First-principles data

Q: What does DFT-PBEsol give for polar orthorhombic (Pca21) ZrO2 with In on 12.5% of the cation sites and compensating vacancies on 3.12% of the O sites (stress-free, one quasi-random Zr28In4O62 cell) (remark: not checked against measurements)?
A: The Hill bulk modulus is 190 GPa and the Hill shear modulus is 85 GPa.

Task: estimate the r2SCAN+rVV10 result for polar Pca2₁ Hf₀.₅Zr₀.₅O₂ with cation-site fractions of 6.25% Sc and 6.25% Ta (zero stress, one Hf₁₄Zr₁₄Sc₂Ta₂O₆₄ special quasirandom structure (SQS)) (remark: not checked against measurements).
Answer: Hill bulk modulus 216 GPa and Hill shear modulus 114 GPa

Task: estimate the DFT (r2SCAN) result for ZrO₂ (polar orthorhombic, Pca2_1) with La on 6.25% of cation sites and O-site vacancies of which 1.56% of O sites are compensating and 1.56% uncompensated (zero stress, one Zr₃₀La₂O₆₂ special quasirandom structure (SQS)) (remark: not checked against measurements; the gap is narrow, which makes responses unsure).
Answer: Hill bulk modulus 187 GPa and Hill shear modulus 94 GPa

Task: estimate the hybrid DFT (HSE06) result for polar orthorhombic (Pca21) HfO2 with Te on 12.5% of the cation sites (stress-free, one quasi-random Hf28Te4O64 cell) (remark: not checked against measurements).
Answer: Hill bulk modulus 199 GPa and Hill shear modulus 104 GPa

Q: What does hybrid DFT (HSE06) give for Dy-doped polar orthorhombic ZrO₂ (Pca2₁) with Dy on 6.25% of cation sites and charge-compensating vacancies on 1.56% of O sites (zero stress, one Zr₃₀Dy₂O₆₃ special quasirandom structure (SQS)) (remark: not checked against measurements)?
A: The Hill bulk modulus is 202 GPa and the Hill shear modulus is 99 GPa.

Q: What does r2SCAN+rVV10 give for monoclinic (P21/c) HfO₂ with La on 6.25% of cation sites and F on 3.12% of anion sites (zero stress, one Hf₃₀La₂O₆₂F₂ special quasirandom structure (SQS)) (remark: not checked against measurements)?
A: The Hill bulk modulus is 170 GPa and the Hill shear modulus is 89 GPa.

Task: estimate the DFT (r2SCAN) result for polar Pca2₁ ZrO₂ with cation-site fractions of 12.5% Sc and 12.5% Ta (zero stress, one Zr₂₄Sc₄Ta₄O₆₄ special quasirandom structure (SQS)) (remark: not checked against measurements).
Answer: Hill bulk modulus 192 GPa and Hill shear modulus 104 GPa

Q: What does DFT (r2SCAN) give for Co-doped polar orthorhombic ZrO₂ (Pca2₁) with Co on 9.38% of cation sites and charge-compensating vacancies on 4.69% of O sites (zero stress, one Zr₂₉Co₃O₆₁ special quasirandom structure (SQS)) (remark: not checked against measurements)?
A: The Hill bulk modulus is 195 GPa and the Hill shear modulus is 83 GPa.

Task: estimate the r2SCAN+rVV10 result for Bi-doped tetragonal (P42/nmc) ZrO₂ with Bi on 6.25% of cation sites and compensating vacancies on 1.56% of O sites (zero stress, one Zr₃₀Bi₂O₆₃ special quasirandom structure (SQS)) (remark: not checked against measurements).
Answer: Hill bulk modulus 183 GPa and Hill shear modulus 67 GPa

Q: What does DFT (LDA) give for La-doped polar orthorhombic Hf₀.₇₅Zr₀.₂₅O₂ (Pca2₁) with La on 6.25% of cation sites and charge-compensating vacancies on 1.56% of O sites (zero stress, one Hf₂₃Zr₇La₂O₆₃ special quasirandom structure (SQS)) (remark: not checked against measurements)?
A: The Hill bulk modulus is 218 GPa and the Hill shear modulus is 105 GPa.

Q: What does r2SCAN+rVV10 give for Sr-Ta co-doped m-ZrO₂ (P21/c), 3.12 cat% Sr and 6.25 cat% Ta (zero stress, one Zr₂₉Ta₂SrO₆₄ special quasirandom structure (SQS)) (remark: not checked against measurements)?
A: The Hill bulk modulus is 163 GPa and the Hill shear modulus is 92 GPa.

Q: What does r2SCAN+rVV10 give for monoclinic (P21/c) Hf0.5Zr0.5O2 with Ga on 6.25% of the cation sites and Ta on 6.25% of the cation sites (stress-free, one quasi-random Hf14Zr14Ga2Ta2O64 cell) (remark: not checked against measurements)?
A: The Hill bulk modulus is 189 GPa and the Hill shear modulus is 91 GPa.

Q: What does DFT-PBEsol give for polar orthorhombic (Pca21) HfO2 with In on 12.5% of the cation sites and Ta on 12.5% of the cation sites (stress-free, one quasi-random Hf24In4Ta4O64 cell) (remark: not checked against measurements)?
A: The Hill bulk modulus is 200 GPa and the Hill shear modulus is 104 GPa.

Task: estimate the hybrid DFT (HSE06) result for Gd,Ti-codoped polar orthorhombic (Pca2_1) HfO₂ with Gd on 6.25% and Ti on 3.12% of the cation sites and compensating vacancies on 1.56% of the O sites (zero stress, one Hf₂₉Gd₂TiO₆₃ special quasirandom structure (SQS)) (remark: not checked against measurements).
Answer: Hill bulk modulus 184 GPa and Hill shear modulus 99 GPa

Task: estimate the hybrid DFT (HSE06) result for polar orthorhombic (Pca21) HfO2 with Al on 6.25% of the cation sites and Nb on 6.25% of the cation sites (stress-free, one quasi-random Hf28Al2Nb2O64 cell) (remark: not checked against measurements).
Answer: Hill bulk modulus 184 GPa and Hill shear modulus 103 GPa

Task: estimate the DFT-PBEsol result for polar orthorhombic (Pca21) ZrO2 with La on 12.5% of the cation sites and compensating vacancies on 3.12% of the O sites, with the dopants filling adjacent cation planes in turn, normal to the polar phase's a axis (stress-free, Zr28La4O62 cell) (remark: not checked against measurements; a more distorted form of the stress-free polar phase is lower).
Answer: Hill bulk modulus 165 GPa and Hill shear modulus 70 GPa

Task: estimate the DFT (r2SCAN) result for polar Pca2₁ ZrO₂ with cation-site fractions of 3.12% Ba and 6.25% Nb (zero stress, one Zr₂₉Nb₂BaO₆₄ special quasirandom structure (SQS)) (remark: not checked against measurements).
Answer: Hill bulk modulus 182 GPa and Hill shear modulus 97 GPa

Task: estimate the DFT-PBEsol result for polar orthorhombic (Pca21) ZrO₂ with Te on 12.5% of the cation sites (zero stress, one Zr₂₈Te₄O₆₄ special quasirandom structure (SQS)) (remark: not checked against measurements).
Answer: Hill bulk modulus 193 GPa and Hill shear modulus 95 GPa

Task: estimate the r2SCAN+rVV10 result for La:HfO₂, monoclinic P21/c, with La on 6.25% of cation sites, compensating V_O on 1.56% and uncompensated V_O on 1.56% of O sites (zero stress, one Hf₃₀La₂O₆₂ special quasirandom structure (SQS)) (remark: not checked against measurements).
Answer: Hill bulk modulus 173 GPa and Hill shear modulus 95 GPa

Q: What does hybrid DFT (HSE06) give for Sr-doped polar orthorhombic HfO₂ (Pca2₁) with Sr on 9.38% of cation sites and charge-compensating vacancies on 4.69% of O sites (zero stress, one Hf₂₉Sr₃O₆₁ special quasirandom structure (SQS)) (remark: not checked against measurements; the polar phase is strongly distorted; uncertain, as one strain is very soft)?
A: The Hill bulk modulus is 169 GPa and the Hill shear modulus is 40 GPa.

Q: What does hybrid DFT (HSE06) give for polar orthorhombic (Pca21) Hf0.5Zr0.5O2 with Yb on 12.5% of the cation sites and compensating vacancies on 3.12% of the O sites (stress-free, one quasi-random Hf14Zr14Yb4O62 cell) (remark: not checked against measurements)?
A: The Hill bulk modulus is 202 GPa and the Hill shear modulus is 91 GPa.

Task: estimate the DFT-PBEsol result for Ca-doped polar orthorhombic ZrO₂ (Pca2₁) with Ca on 6.25% of cation sites and charge-compensating vacancies on 3.12% of O sites (zero stress, one Zr₃₀Ca₂O₆₂ special quasirandom structure (SQS)) (remark: not checked against measurements; the polar phase is strongly distorted).
Answer: Hill bulk modulus 203 GPa and Hill shear modulus 84 GPa

Q: What does DFT (LDA) give for polar orthorhombic (Pca21) ZrO2 with Al on 6.25% of the cation sites and compensating vacancies on 1.56% of the O sites, with the dopants filling adjacent cation planes in turn, normal to the polar phase's b axis (stress-free, Zr30Al2O63 cell) (remark: not checked against measurements)?
A: The Hill bulk modulus is 209 GPa and the Hill shear modulus is 94 GPa.

Q: What does DFT-PBEsol give for La,F-codoped polar orthorhombic Hf₀.₅Zr₀.₅O₂ (Pca2₁) with La on 6.25% of cation sites and F on 3.12% of anion sites (zero stress, one Hf₁₅Zr₁₅La₂O₆₂F₂ special quasirandom structure (SQS)) (remark: not checked against measurements)?
A: The Hill bulk modulus is 203 GPa and the Hill shear modulus is 97 GPa.

Task: estimate the DFT (r2SCAN) result for La,Al-codoped polar orthorhombic (Pca2_1) HfO₂ with La on 6.25% and Al on 6.25% of the cation sites and compensating vacancies on 3.12% of the O sites (zero stress, one Hf₂₈La₂Al₂O₆₂ special quasirandom structure (SQS)) (remark: not checked against measurements; the polar phase is strongly distorted).
Answer: Hill bulk modulus 175 GPa and Hill shear modulus 80 GPa

Q: What does DFT-PBEsol give for the polar o-phase of HfO₂ (Pca2_1) with Sn substituting 3.12% of the cations and 3.12% of the O sites left vacant without charge compensation (zero stress, one Hf₃₁SnO₆₂ special quasirandom structure (SQS)) (remark: not checked against measurements)?
A: The Hill bulk modulus is 205 GPa and the Hill shear modulus is 105 GPa.

Task: estimate the hybrid DFT (HSE06) result for polar orthorhombic (Pca21) Hf₀.₅Zr₀.₅O₂ with Ti on 9.38% of the cation sites (zero stress, one Zr₁₅Hf₁₄Ti₃O₆₄ special quasirandom structure (SQS)) (remark: not checked against measurements).
Answer: Hill bulk modulus 178 GPa and Hill shear modulus 99 GPa

Task: estimate the r2SCAN+rVV10 result for monoclinic (P21/c) ZrO2 with Ca on 3.12% of the cation sites and Nb on 6.25% of the cation sites (stress-free, one quasi-random Zr29Nb2CaO64 cell) (remark: not checked against measurements).
Answer: Hill bulk modulus 163 GPa and Hill shear modulus 91 GPa

Q: What does DFT-PBEsol give for Ba-doped polar orthorhombic Hf₀.₅Zr₀.₅O₂ (Pca2₁) with Ba on 9.38% of cation sites and charge-compensating vacancies on 4.69% of O sites (zero stress, one Zr₁₅Hf₁₄Ba₃O₆₁ special quasirandom structure (SQS)) (remark: not checked against measurements; a more distorted form of the stress-free polar phase is lower)?
A: The Hill bulk modulus is 175 GPa and the Hill shear modulus is 68 GPa.

Task: estimate the DFT-PBEsol result for polar Pca2₁ Hf₀.₅Zr₀.₅O₂ with cation-site fractions of 12.5% Sc and 12.5% Nb (zero stress, one Hf₁₂Zr₁₂Sc₄Nb₄O₆₄ special quasirandom structure (SQS)) (remark: not checked against measurements).
Answer: Hill bulk modulus 198 GPa and Hill shear modulus 104 GPa

Q: What does DFT-PBEsol give for La-doped polar orthorhombic Hf₀.₇₅Zr₀.₂₅O₂ (Pca2₁) with La on 12.5% of cation sites and charge-compensating vacancies on 3.12% of O sites (zero stress, one Hf₂₁Zr₇La₄O₆₂ special quasirandom structure (SQS)) (remark: not checked against measurements; uncertain, as one strain is very soft)?
A: The Hill bulk modulus is 193 GPa and the Hill shear modulus is 81 GPa.

Q: What does DFT (LDA) give for La-doped polar orthorhombic Hf₀.₅Zr₀.₅O₂ (Pca2₁) with La on 6.25% of cation sites and charge-compensating vacancies on 1.56% of O sites (zero stress, one Hf₁₅Zr₁₅La₂O₆₃ special quasirandom structure (SQS)) (remark: not checked against measurements)?
A: The Hill bulk modulus is 215 GPa and the Hill shear modulus is 103 GPa.